DFT results

## GaAg<sub>2</sub>SrS<sub>4</sub> (#121)
PBEsol results
volume: 20.9 A^3/atom